{"formula": "bare (110)-oriented NiAl surface", "case": "ordered monolayer of the amine C10H6F17N (R-NH2 → RNH2*, R = 1H,1H,2H,2H-perfluorodecyl), 2.47 molecules/nm², 2 per cell", "xc": "rev-vdW-DF2", "number of gauche bonds in the tails [per cell]": 0, "mean number of bonds to the surface [per molecule]": 1, "mean bond length from the molecule's N to the surface's Al [Å]": 2.12}
{"formula": "bare (10-10)-oriented AlN surface", "case": "ordered monolayer of the carboxylic acid C13H23F3O2 (R-COOH → RCOO* + H*, R = 12,12,12-trifluorododecyl, H* on a surface anion), 2.59 molecules/nm², 2 per cell", "xc": "rev-vdW-DF2", "number of gauche bonds in the tails [per cell]": 0, "mean number of bonds to the surface [per molecule]": 2, "mean bond length from the molecule's O to the surface's Al [Å]": 1.87}
{"formula": "clean niobium (110) surface", "case": "ordered monolayer of the amine C4H11N (R-NH2 → RNH2*, R = butyl), 3.72 molecules/nm², 2 per cell", "xc": "rev-vdW-DF2", "number of gauche bonds in the tails [per cell]": 0, "mean number of bonds to the surface [per molecule]": 1, "mean bond length from the molecule's N to the surface's Nb [Å]": 2.37}
{"formula": "bare Al(111)", "case": "ordered monolayer of the phosphonic acid C11H26NO3P (R-PO(OH)2 → RPO3H* + ½ H2, R = 11-aminoundecyl), 4.84 molecules per nm², 1 per cell", "xc": "rev-vdW-DF2", "number of gauche bonds in the tails [per cell]": 0, "mean number of bonds to the surface [per molecule]": 2, "mean bond length from the molecule's O to the surface's Al [Å]": 1.96}
{"formula": "clean platinum (111) surface", "case": "ordered monolayer of the alcohol C8H18O (R-OH → RO* + ½ H2, R = octyl), 5 molecules/nm², 1 per cell", "xc": "rev-vdW-DF2", "number of gauche bonds in the tails [per cell]": 0, "mean number of bonds to the surface [per molecule]": 1, "bond length from the molecule's O to the surface's Pt [Å]": 2.02}
{"formula": "bare θ-TaN(0001), ending in Ta", "case": "ordered monolayer of the amine C8H19N (R-NH2 → RNH2*, R = octyl), 5.38 molecules per nm², 2 per cell", "xc": "rev-vdW-DF2", "number of gauche bonds in the tails [per cell]": 0, "mean number of bonds to the surface [per molecule]": 1, "mean bond length from the molecule's N to the surface's Ta [Å]": 2.36}
{"formula": "clean nickel (111) surface", "case": "ordered monolayer of the thiol C11H24OS (R-SH → RS* + ½ H2, R = 11-hydroxyundecyl), 5.5 molecules/nm², 2 per cell", "xc": "rev-vdW-DF2", "number of gauche bonds in the tails [per cell]": 0, "mean number of bonds to the surface [per molecule]": 3, "mean bond length from the molecule's S to the surface's Ni [Å]": 2.31}
{"formula": "bare (110)-oriented RuAl surface", "case": "ordered monolayer of the thiol C8H18S (R-SH → RS* + ½ H2, R = octyl), 5.32 molecules/nm², 2 per cell", "xc": "rev-vdW-DF2", "remark": "r2SCAN+rVV10's magnetism here may be an artefact", "number of gauche bonds in the tails [per cell]": 0, "mean number of bonds to the surface [per molecule]": 2, "mean bond length from the molecule's S to the surface's Ru [Å]": 2.35}
{"formula": "clean cobalt (0001) surface", "case": "ordered monolayer of the carboxylic acid C7H5F9O2 (R-COOH → RCOO* + ½ H2, R = 1H,1H,2H,2H-perfluorohexyl), 2.72 molecules/nm², 1 per cell", "xc": "rev-vdW-DF2", "number of gauche bonds in the tails [per cell]": 0, "mean number of bonds to the surface [per molecule]": 2, "mean bond length from the molecule's O to the surface's Co [Å]": 1.96}
{"formula": "bare (100)-oriented MgO surface", "case": "ordered monolayer of the phosphonic acid C10H6F17O3P (R-PO(OH)2 → RPO3H* + H*, R = 1H,1H,2H,2H-perfluorodecyl, H* on a surface anion), 3.25 molecules/nm², 2 per cell", "xc": "rev-vdW-DF2", "number of gauche bonds in the tails [per cell]": 0, "mean number of bonds to the surface [per molecule]": 2, "mean bond length from the molecule's O to the surface's Mg [Å]": 2.07}